We ran r2SCAN meta-GGA on ZnAlIrO4 (Imma) and found that its ρ is 7.94 g/cm3, its formation energy ΔE_cp relative to the most competing phases is 105 meV per atom and its E_coh per atom is 5.25 eV atom⁻¹.

We ran Boltzmann transport in two models of scattering (r2SCAN's bands fitted to HSE06's, with spin-orbit coupling) on rhombohedral GeSb2Te4 (temperature: 600, bands: hse06, doping: 19) and found that its two-signed Seebeck coefficient at 600 K is -41 μV K⁻¹.

When the Bi2Ge2O7(331) surface (Fd-3m) is calculated with r2SCAN meta-GGA (remark: may be polar), the surface energy γ is 0.86 J/m².

When BaYZrN3 (C2/c) is calculated with HSEsol, the V/N is 16.8 Å³/atom.

When HgPo (Fm-3m) is calculated with r2SCAN+rVV10, the bulk modulus is 54 GPa.

We ran HSE06 hybrid DFT on ZrPtCd2 (Fm-3m) and found that its V/N is 18.6 Å³/atom.

When Sc2W3O12 (P213) is calculated with r2SCAN meta-GGA, the ρ is 4.18 g/cm3, the formation energy ΔE_cp relative to the most competing phases is 6 meV per atom and the E_coh per atom is 6.67 eV atom⁻¹. When Sc2W3O12 (Pbcn) is measured, the density is 4440 kg/m³.

We ran phonons at Γ and the response to a field (r2SCAN+rVV10) on Si2Te3 (Cm) (temperature: 600, bands: hse06, carriers: electrons, doping: 19) and found that its static dielectric constant ε_s (AMSET input) is 7.6 and its ħω_po is 27 meV.

We ran r2SCAN meta-GGA on layered antiperovskite Na4OI2 and found that its r2SCAN electronic dielectric constant is 3.24.

We ran Boltzmann transport at a constant relaxation time (r2SCAN's bands fitted to HSE06's, with spin-orbit coupling) on anti-K2NiF4-type Ba4Bi2O (temperature: 300, bands: hse06, doping: 20) and found that its thermopower at 300 K for hole doping of 10²⁰ cm⁻³ within the constant scattering time approximation is 42 μV K⁻¹, its hole m*_cond at p = 10²⁰ cm⁻³ and 300 K is 0.30 m₀, its p-type N_v*K* at 300 K and a carrier density of 10²⁰ cm⁻³ is 1.0, its power factor S²σ at optimal hole doping at 300 K for a relaxation time of 10 fs is 4.3 μW/(cm K²), its p-type PF_max (best axis, 300 K, τ = 10 fs) is 6.4 μW/(cm K²) and its p-type power factor anisotropy at 300 K (best-axis peak over worst-axis value at the same doping) is 112.6.

When Mg2CoH6 (Fm-3m) is calculated with r2SCAN meta-GGA (remark: the magnetic order is undecided), the maximum local magnetic moment is 0.41 μ_B, the magnetization is 0.11 T, the magnitude of the spin polarisation of the Fermi-level density of states is 11 % and the energy gain of the FM state over the most stable alternative spin configuration is 2 meV per magnetic atom.

When TaN (I41md) is calculated with r2SCAN meta-GGA, the net magnetization is 0.00 μ_B/atom.

When Hf2CoCuSn2 (P-4m2) (temperature: 300) is calculated with r2SCAN meta-GGA, the maximum directional lattice thermal conductivity at 300 K from the Boltzmann transport equation with r2SCAN is 13.84 W/mK, the κ_L (avg., isotopically pure, 300 K, r2SCAN-BTE) is 13.48 W/mK, the four-phonon contribution to the total scattering rate of heat-carrying phonons at 300 K (BTE, r2SCAN) is 3.2 %, the cutoff MFP giving half of the total lattice thermal conductivity at 300 K by the BTE with the r2SCAN meta-GGA is 76.3 nm, the r2SCAN phonon thermal conductivity in the a direction at 300 K from Boltzmann transport theory is 13.84 W/mK and the κ_ph(300 K) parallel to b from the Peierls–Boltzmann equation at the r²SCAN level is 13.84 W/mK.

When ThOs4As10P2 (C2/m) (temperature: 300) is calculated with Boltzmann equation in PET-MAD, on a structure that the potential relaxed and DFT didn't, the fractional contribution of the wave-like channel to κ_ph at T = 300 K from the BTE using a machine-learning potential (MLP) is 6.08 %, the relative weight of the four-phonon channel in the scattering of phonons that carry heat, from MLIP-based Boltzmann transport at 300 K is 6.2 %, the phonon mean free path at which the normalized cumulative κ_L reaches 0.5 (BTE with an MLFF, T = 300 K) is 17.2 nm, the MLIP lattice thermal conductivity in the a direction at 300 K from the phonon BTE is 3.31 W/mK, the κ_ph,b (300 K, MLIP + BTE) is 3.51 W/mK and the lattice thermal conductivity along the c axis at 300 K (BTE, MLIP) is 3.30 W/mK.

We ran HSE06 hybrid DFT on K3Nb3O6(BO3)2 (P31m) and found that its theoretical VBM–CBM gap is 3.92 eV.

When Mg2Zr7O16 (P-1) (temperature: 300) is calculated with Boltzmann equation in PET-MAD, on a structure that the potential relaxed and DFT didn't, the mean phonon thermal conductivity κ_ph at 300 K from the Peierls-Boltzmann equation with a learned interatomic potential is 2.31 W/mK, the lattice thermal conductivity along the most conductive direction at 300 K from the Boltzmann transport equation with a machine-learned potential is 2.67 W/mK, the MLIP-BTE phonon thermal conductivity at 300 K, minimised over all directions is 2.09 W/mK, the lattice thermal conductivity anisotropy ratio κ_max/κ_min at 300 K (BTE, machine-learned potential) is 1.28, the directionally averaged lattice thermal conductivity κ_L of the isotopically pure crystal at 300 K from the phonon BTE with an ML potential is 2.32 W/mK and the phonon ⟨Γ/ω⟩ at 300 K (MLIP, BTE) is 3.71 %.